Calculated properties

| compound | space group | case | method | remark | result |
|---|---|---|---|---|---|
| the transition state of the gas-phase silylation Hf(N(CH3)2)4 + SiH2Cl2 → Hf(N(CH3)2)3(SiHCl2) + HN(CH3)2 | - | singlet path, step 1 of 2 | ωB97X-D3(BJ) | - | imaginary-mode wavenumber (magnitude) 1042 cm⁻¹; sum of Hirshfeld charges on the atoms of the first reactant 0.33 e |
| the gas-phase ligand exchange Ti(CH3)Br3 + Al(CH3)3 → Ti(CH3)2Br2 + Al(CH3)2Br | - | - | PW6B95-D3(BJ)//ωB97X-D3(BJ) | not checked against measurements; a lower saddle may exist | relative enthalpy ΔH of the singlet TS in step 2 of 2 at 298 K (separated reactants as zero) -8.1 kJ mol⁻¹ |
| pristine (0001) facet of β-phase Si<sub>3</sub>N<sub>4</sub> | - | surface N atom (bonded to H and 2 Si; 0.3 Å below the adsorbate-free surface's top heavy atom) beside reacted iPrOH (split into C3H7O (on Si) and H (on N)), adsorption density 0.67 nm⁻² | PBEsol ΔSCF on r2SCAN+rVV10 geometries | its lab check passed, but had no case like this; the surface is metastable, as it has a lower form; other products may be lower | BE(N 1s) relative to E<sub>vac</sub> of the surface prior to adsorption (single-line experimental calibration) 403.51 eV; ΔE<sub>B</sub>(N 1s) relative to the substrate line 0.69 eV |
| GeS<sub>2</sub> (amorphous) | - | reaction Ge-S + NH3 → Ge-NH2 + H-S of one molecule with one Ge-S bond, reactant geometry with the molecule by one typical bond, r(Ge–S) = 2.22 Å, θ(Ge–S–Ge) = 100°, CN(attacked Ge) = 4 S, CN(leaving S) = 2 Ge | r2SCAN+rVV10 | a learned potential made the glass; other bonds change too | QTAIM charge of the attacked Ge center 1.39 e; Bader effective charge of the departing S atom -0.69 e; Bader effective charge of the N atom originating from the molecule -1.29 e; Bader charge on the transferred H atom 0.46 e |
| Sr<sub>4</sub>Ti<sub>3</sub>O<sub>10</sub>:Pb (Ruddlesden-Popper structure, 4 Pb in place of Sr per 2 f.u.) | - | stress-free P1 structure, lowest-energy arrangement identified | r2SCAN+rVV10 | not checked against measurements; its symmetry isn't settled | maximum deviation of oxygen from its ideal crystallographic position 0.65 Å |
| rutile TiO<sub>2</sub> | - | substitutional Co impurity at the Ti site, charge +1, spin 1, about C1 symmetry, nucleus: Co with 6 O at 1.81 to 1.92 Å, part of the defect, 1.81 Å from the atom with the most spin | HSE | transition-metal guests' couplings missed their lab check; this charge is never the stable one; the orbital term is left out, and may be large | smallest-magnitude principal value of the ⁵⁹Co hyperfine tensor -26.9 MHz; ⁵⁹Co principal hyperfine coupling constant (second largest in magnitude) -41.7 MHz; largest-magnitude ⁵⁹Co principal HFCC A<sub>ii</sub> -124 MHz; cobalt-59 Fermi contact coupling due to core polarisation -36.8 MHz |
| solid Ru(C9H15N2Si)2(cod) (C9H15N2Si has SMILES Cc1cc[n-]c(=N[Si](C)(C)C)c1) | - | molecular solid, space group: C2/c, formula units per primitive cell: 4 | rev-vdW-DF2 | - | average Ru–N bond length 2.118 Å; average Ru–C bond length 2.169 Å; shortest intermolecular C···H distance 2.57 Å; minimum intermolecular H–H distance 2.21 Å; minimum intermolecular C–C distance 3.40 Å |
| Ge(110), with one H on each top Ge atom | - | etch step (*Ge)(*GeH)2GeBr + HBr(g) → (*Ge)(*GeH)GeBr2 + *GeH2 (HBr breaking the Ge-Ge chain bond), 1.36 nm² cell | r2SCAN+rVV10 | - | change in zero-point energy upon adsorption, before reaction 0.03 eV; zero-point term in the energy of reaction, referenced to the separated reactants 0.05 eV |
| amorphous In-Ga-Zn oxide (In:Ga:Zn = 2:3:1) | - | O atom (bonded to 1 Ga and 2 Zn; 3.37 Å from the defect) at an O vacancy holding two H (charge 0; as two H on metals; the missing O was bonded to 2 In and 1 Ga; nearest metals Ga at 1.8 Å, In at 2.1 Å, In at 2.5 Å, Ga at 3.0 Å and Zn at 3.0 Å) | HSE06 on r2SCAN geometries | such values missed their lab check; a learned potential made the glass | C_Q (e²qQ/h) of ¹⁷O 4.77 MHz |
| hexagonal ZrB<sub>2</sub> | #191 | Li diffusion via vacancies, substitutional on the Zr site, paired with V_Zr | PBEsol on r2SCAN geometries | not checked against measurements; a lower, disordered structure isn't counted; activation energies built on it missed their lab check | migration energy in the (001) plane 4.57 eV; upper bound on the migration barrier for three-dimensional diffusion 8.25 eV; highest transition-state energy among the impurity hops, referenced to the ground-state impurity–vacancy complex 1.30 eV |
| O_i near the amorphous SiO<sub>2</sub>/amorphous InGaZnO<sub>4</sub> interface, model 2 | - | 4.0 Å into the amorphous InGaZnO4 from interface 2, bonded to 2 In + 1 Zn at charge +2, bonded to 2 In + 1 Zn at charge -2, Fermi level at the VBM of amorphous InGaZnO4, against O2 molecules | HSE | one site in one model; the defect moves or rebonds away from this site; not converged with the cell's size; not checked against measurements | formation energy (q = -2) 4.25 eV |
| a Si dangling bond (backed by three C) near the interface of SiO2 on the polar faces of 4H-SiC | - | 0.8 Å into the 4H-SiC from interface 1, the Si face, (0001), of 4H-SiC against SiO2, total charge 0, reaction: Si-H + H′2 → Si-H′ + HH′ | r²SCAN | one path at one site in one model; an end point may not be fully relaxed; the products have a lower arrangement; the same calculation in HSE06 missed its lab check | ΔE of the final state (reference: passivated site alone at q = 0 and free H<sub>2</sub>) 0.13 eV |
| monoclinic ZrO2 | P21/c | Cl on O's site next to Mg on Zr's site, in its lowest form at each charge | r²SCAN | not checked against measurements | relaxation volume in charge state -1 with the Fermi level at the valence band maximum 7.8 Å3; trace of the relaxation volume tensor for q = -1, E<sub>F</sub> at the CBM 7.7 Å3; slope of defect formation energy vs. (001) biaxial tensile strain, charge state -1, Fermi level at VBM -136 meV/%; first derivative of the defect formation energy with respect to tensile strain, [100] uniaxial stress, q = -1, Fermi level pinned at the top of the valence band -73 meV/% |
| Si(100)-(2×1), with one H on each dimer atom | - | reaction Si-H* + AlMeCl2 → Si-AlCl2* + CH4 (ligand exchange on a hydrogen-ended surface), 1.18 nm² cell | HSE06-D3(BJ)//r2SCAN+rVV10 | its k-points omit Γ, so the gap may be too wide | calculated thin-slab E<sub>g</sub> including surface states prior to reaction 2.12 eV; vacuum-referenced highest occupied level of the unreacted slab -5.50 eV; slab ε<sub>LUMO</sub> referenced to the vacuum level (before reaction) -3.38 eV; calculated HOMO–LUMO gap of the thin slab at the TS (including surface states) 2.13 eV; calculated post-reaction bandgap of the thin slab with surface states included and any volatile product desorbed 2.12 eV; ε<sub>HOMO</sub> of the product slab relative to the vacuum level after removal of any volatile product -5.86 eV |
| elementary step MoCl<sub>5</sub>* → MoCl<sub>4</sub>* + Cl* on the Si termination of Mo<sub>3</sub>Si(110) at 14.8 nm⁻² H precoverage | - | lateral cell area: 1.35 nm² | harmonic transition-state theory on optB88-vdW//rev-vdW-DF2 | the same calculation in rev-vdW-DF2 missed its lab check on clean surfaces' barriers; the layer rearranges into a higher form than its reference, and a lower one may exist; a lower path, on which other bonds change too, may exist; any barrier to entering the layer is left out; may be too fast, as any rise to the separated fragments isn't counted | log10 γ (reaction probability per gas-phase collision with the surface, no blocking by the layer, 300 °C) 0.0 |
| orthorhombic Sb2Se3 | Pnma | interstitial Ti, in the growth that favours it most, with chemical potentials relative to the elements of -2.97 eV for Ti | r2SCAN+rVV10 with HSE06 band edges | a lower state may be missing; not checked against measurements | defect formation energy at the valence band maximum (q = +4) -1.39 eV; defect formation energy at the valence band maximum (q = +3) -0.58 eV; defect formation energy at the valence band maximum (q = +2) 0.42 eV; defect formation energy at the valence band maximum (q = +1) 1.78 eV; defect formation energy at the valence band maximum (q = 0) 2.47 eV; defect formation energy at the valence band maximum (q = -1) 3.51 eV |
| polar Pca2₁ HfO<sub>2</sub> containing Sc on 12.5% of cation sites together with compensating O-site vacancies on 3.12% of O sites | - | (001) film, biaxial strain ε = 0%, one Hf<sub>28</sub>Sc<sub>4</sub>O<sub>62</sub> quasirandom cell, lowest-lying unconstrained +P to −P path found, 32 f.u. | r2SCAN+rVV10 | - | volume per cation site (TS) 33.61 Å3; calculated band gap E<sub>g</sub> (at the transition state) 4.10 eV |
| intermediate formed when TiF<sub>4</sub> undergoes gas-phase ligand exchange with Ga(CH<sub>3</sub>)<sub>3</sub> to yield Ti(CH<sub>3</sub>)F<sub>3</sub> and Ga(CH<sub>3</sub>)<sub>2</sub>F | - | spin multiplicity 1, containing both the breaking and the forming bonds | r2SCAN-D4//ωB97X-D3(BJ) | not checked against measurements | H − H(separated reactants) at 298 K -7.8 kJ mol⁻¹ |
| amorphous SiO2 with 4.1 OH per nm² | - | reaction O-H* + SiMe2(NMe2)2 → O-SiMe2(NMe2)* + HNMe2 (first ligand exchange), 1.45 nm² cell | rev-vdW-DF2//r2SCAN+rVV10 | r2SCAN+rVV10 missed its lab check on barriers; a higher saddle may lie on the way; one patch of a glass that a learned potential made; other bonds change too; the path ends above the lowest product, and the step's own rise may be far lower; the saddle covers only a later part of the step | energetic span of the reaction path, desorption included (largest rise from any state to a later one) 0.77 eV |
| In-Ga-Zn oxide (amorphous, 3:1:1 metal atomic ratio) | - | In atom (bonded to 5 O at 2.05 to 2.24 Å), defect-free, melt-quenched sample 8 | r²SCAN | such values missed their lab check, which had only other elements; a learned potential made the glass | ¹¹⁵In NMR quadrupolar coupling parameter C_Q -244 MHz; EFG asymmetry parameter η 0.06 |
| the reaction Ru(PF3)* → Ru* + PF3* on Ru(0001) precovered with 5.9 CO per nm² | - | 1.02 nm² cell | RPBE//rev-vdW-DF2 | a bond is so stretched that an adsorbate may be little more than its pieces; a ligand is bound by another atom than usual | activation barrier relative to the adsorbed reactant 0.21 eV |
| amorphous Ga-Zn oxide (Ga:Zn = 2:1) | - | O atom (bonded to 3 Ga at 1.86 to 1.91 Å), defect-free, quenched sample 4 | r²SCAN | such values missed their lab check; a learned potential made the glass | C_Q (e²qQ/h) of ¹⁷O 3.95 MHz; EFG asymmetry parameter η 0.48 |
| Na_Ta substitutional defect in amorphous Ru<sub>37</sub>Ta<sub>37</sub>N<sub>26</sub> | - | site-averaged | PBEsol on r2SCAN geometries | not checked against measurements; a learned potential made the glass; only 1 site gave a value; sites were chosen for an easy hop of the host's atom | E<sub>bind</sub> to an adjacent Ta vacancy (> 0 for attraction) -0.15 eV; ΔQ relative to Ta self-diffusion (ΔE<sub>m</sub> − E<sub>b</sub>, vacancy mechanism, E<sub>b</sub> > 0 for attraction) -0.71 eV |
| interstitially incorporated Rh in amorphous GeS<sub>2</sub> | - | defect charge +2, E<sub>F</sub> at mid-gap, mean over cells (lowest-energy site in each) | r²SCAN | not checked against measurements; a learned potential made the glass; the guest binds to a flaw of the glass in some cells; an electronic state is unsure; charge or spin leaves the guest in some cells; the glass settled further in some cells | solution energy with respect to elemental bulk Rh 1.42 eV; dissolution energy with respect to a free Rh atom -3.98 eV |
| pristine (0001) facet of hexagonal-phase La<sub>2</sub>O<sub>3</sub> | - | Hf atom (bonded to 4 N, and to O of the surface) of intact adsorbed Hf(NMe2)4, adsorption density 0.83 nm⁻² | r2SCAN ΔSCF on r2SCAN+rVV10 geometries | not checked against measurements; less sure for a transition metal in a compound | initial-state contribution to the Hf 4f7/2 core-level shift relative to Hf bonded to 4 N in gaseous Hf(NMe2)4 0.70 eV |
| a (110) superlattice of perovskite SrTiO3 and SrSnO3 | - | 1 and 1 cation planes in turn, stress-free, space group P21 | r2SCAN+rVV10 | not checked against measurements | effective coordination number of Sn 6; maximum deviation of tin from its ideal crystallographic position 0.02 Å; average bond length at the Ti sites 1.941 Å; shortest Ti–X bond (X = any bonded atom) 1.836 Å; effective coordination number of Ti 5.5; maximum deviation of titanium from its ideal crystallographic position 0.15 Å |
| trigonal Ta<sub>2</sub>N | #162 | substitutional Sb impurity at the Ta site, element-rich limits at μ<sub>i</sub> = μ<sub>i</sub>(pure element) or where a vacancy formation energy reaches zero, other compounds neglected | r²SCAN | not checked against measurements | solution energy of Sb under Ta-rich conditions, relative to bulk Sb 4.59 eV; solution energy of Sb under N-rich conditions, relative to bulk Sb 3.05 eV |
| gas-phase reaction of SnCl<sub>4</sub> with CH<sub>3</sub>CH(CH<sub>3</sub>)OH to form Sn(CH<sub>3</sub>CH(CH<sub>3</sub>)O)Cl<sub>3</sub> by proton transfer and HCl elimination | - | - | ωB97X-D3(BJ) | - | distance between the newly bonded Sn and O atoms in the first product 1.92 Å; Mayer bond order of the first product's new tin–oxygen bond 0.96; Hirshfeld partial charge on the Sn atom of the first product 0.61 e; length of the newly formed H–Cl bond in the second product 1.28 Å; H–Cl Mayer bond order in the second product (new bond) 0.99 |
| gaseous SiMe(OSiH3) | - | name: methyl(siloxo)silicon | G0W0@ωB97X-D3(BJ)//ωB97X-D3(BJ) | - | binding energy of occupied level 7, counted from the highest, with levels of like energy grouped 16.4 eV; binding energy of occupied level 8, counted from the highest, with levels of like energy grouped 19.1 eV |
| NbC | Fm-3m | B trapped at a vacancy of Nb | RPBE on rescaled r2SCAN geometries | not checked against measurements | log₁₀ c<sub>v</sub> for 50% B trapping at 100 °C (c<sub>v</sub> in vacancies per host atom) -42.8; log₁₀ c<sub>v</sub> for 50% B trapping at 400 °C (c<sub>v</sub> in vacancies per host atom) -23.9; log₁₀ c<sub>v</sub> for 50% B trapping at 800 °C (c<sub>v</sub> in vacancies per host atom) -15.2 |
| Zn_4/Gr | - | lowest in energy among the heaped or upright isomers | r2SCAN+rVV10 | - | shortest Zn-Zn distance in the cluster 2.58 Å; shortest adsorbate–C(surface) distance 3.64 Å; sum of the Bader charges of the cluster atoms 0.05 e; net Hirshfeld spin moment of the cluster 0.0 Bohr magnetons; metal–support adhesion energy of the whole cluster, with the free cluster held in its adsorbed shape (positive if bound) 0.42 eV |
| HfO2 | Pca21 | Y on Hf's site next to interstitial H, charge -1, spin 1/2, about C1 symmetry, nucleus: O with 4 Hf at 2.10 to 2.27 Å and 1 H at 2.29 Å, 2.29 Å from the atom with the most spin | DD-PBE0 on HSE06 geometries | this charge is never the stable one; the electron may be partly the host's own | Fermi contact hyperfine coupling a<sub>iso</sub> of ¹⁷O -24.7 MHz; ¹⁷O anisotropic HFCC A<sub>aniso</sub> (A∥ = A<sub>iso</sub> + 2A_aniso) -6.04 MHz; e²qQ/h for ¹⁷O -1.34 MHz; integrated spin magnetization in the atom's Voronoi volume 0.038 electrons |